According to HSE06, a Ga_Zr-F_i pair in monoclinic zirconium dioxide (P2_1/c) (charge -1, spin 1/2, about C1 symmetry, nucleus: F with 3 Zr at 2.15 to 2.68 Å and 3 O at 2.38 to 2.45 Å, part of the defect, 2.38 Å from the atom with the most spin) (remark: this charge is never the stable one; in a test radical the isotropic part was over 25% off the all-electron value) has a principal ¹⁹F hyperfine value (smallest in size) of -1.59 MHz, a principal ¹⁹F hyperfine value (middle in size) of -6.99 MHz, a principal ¹⁹F hyperfine value (largest in size) of -13.2 MHz and a core-polarization part of the isotropic ¹⁹F hyperfine coupling of -1.13 MHz.

At the HSE06 level, a F_O-Zr_Hf pair in monoclinic hafnia (P2_1/c) (charge 0, spin 1/2, on the O site with 3 Hf at a mean 2.08 Å, about C1 symmetry, nucleus: F with 2 Hf at 2.10 to 2.25 Å and 1 Zr at 2.22 Å, part of the defect, 2.22 Å from the atom with the most spin) (remark: in a test radical the isotropic part was over 25% off the all-electron value) shows a principal ¹⁹F hyperfine value (smallest in size) of -10.9 MHz, a principal ¹⁹F hyperfine value (middle in size) of -13.0 MHz, a principal ¹⁹F hyperfine value (largest in size) of 66.8 MHz and a core-polarization part of the isotropic ¹⁹F hyperfine coupling of -13.9 MHz.

According to HSE06, a F_O-Y_Hf pair in hafnium orthosilicate (I4_1/amd) (charge +1, spin 1/2, about Cs symmetry, nucleus: F with 1 Si at 1.66 Å, 1 Y at 2.30 Å and 1 Hf at 2.51 Å, part of the defect, 4.33 Å from the atom with the most spin) (remark: in a test radical the isotropic part was over 25% off the all-electron value) has a principal ¹⁹F hyperfine value (smallest in size) of 1.11 MHz, a principal ¹⁹F hyperfine value (middle in size) of -1.19 MHz, a principal ¹⁹F hyperfine value (largest in size) of -1.34 MHz and a core-polarization part of the isotropic ¹⁹F hyperfine coupling of 0.08 MHz.

At the HSE06 level, F on C's site next to vanadium (V, which isn't a vacancy) on Si's site in 4H-SiC (P63mc) (4H polytype, charge +1, spin 3/2, on the hexagonal site of C and the quasi-cubic site of Si, about C1 symmetry, nucleus: F with 2 Si at 1.91 Å and 1 V at 2.05 Å, part of the defect, 2.05 Å from the atom with the most spin) (remark: this charge is never the stable one; a state with opposed spins is lower; the ground state is unsure; in a test radical the isotropic part was over 25% off the all-electron value) shows a principal ¹⁹F hyperfine value (smallest in size) of 288 MHz, a principal ¹⁹F hyperfine value (middle in size) of 294 MHz, a principal ¹⁹F hyperfine value (largest in size) of 368 MHz and a core-polarization part of the isotropic ¹⁹F hyperfine coupling of -11.4 MHz.

At the HSE06 level, an Ag_Zn-F_O pair in zinc(II) oxide (charge +1, spin 1/2, about Cs symmetry, nucleus: F with 3 Zn at 2.08 to 2.11 Å, part of the defect, 2.58 Å from the atom with the most spin) (remark: in a test radical the isotropic part was over 25% off the all-electron value) shows a principal ¹⁹F hyperfine value (smallest in size) of -10.7 MHz, a principal ¹⁹F hyperfine value (middle in size) of -17.5 MHz, a principal ¹⁹F hyperfine value (largest in size) of -18.0 MHz and a core-polarization part of the isotropic ¹⁹F hyperfine coupling of 0.37 MHz.

According to HSE06, a F_O-Hf_La pair in hexagonal lanthana (P-3m1) (charge -1, spin 1/2, on the O site with 6 La at a mean 2.73 Å, about C1 symmetry, nucleus: F with 5 La at 2.59 to 2.95 Å and 2 O at 2.92 to 2.97 Å, part of the defect, 2.76 Å from the atom with the most spin) (remark: the cell is far too small for this state; in a test radical the isotropic part was over 25% off the all-electron value) has a principal ¹⁹F hyperfine value (smallest in size) of 5.59 MHz, a principal ¹⁹F hyperfine value (middle in size) of 6.15 MHz, a principal ¹⁹F hyperfine value (largest in size) of 7.80 MHz and a core-polarization part of the isotropic ¹⁹F hyperfine coupling of 0.15 MHz.

According to HSE06, a F_O-La_Hf pair in HZO (Pc) (polar orthorhombic phase, Hf and Zr in alternate (001) planes, charge +1, spin 1/2, on the O site with 1 Hf and 2 Zr at a mean 2.11 Å, about C1 symmetry, nucleus: F with 2 Zr at 2.12 to 2.21 Å and 1 La at 2.45 Å, part of the defect, 3.41 Å from the atom with the most spin) (remark: a lower, rearranged state exists; in a test radical the isotropic part was over 25% off the all-electron value) has a principal ¹⁹F hyperfine value (smallest in size) of -0.63 MHz, a principal ¹⁹F hyperfine value (middle in size) of -1.37 MHz, a principal ¹⁹F hyperfine value (largest in size) of 3.04 MHz and a core-polarization part of the isotropic ¹⁹F hyperfine coupling of -0.09 MHz.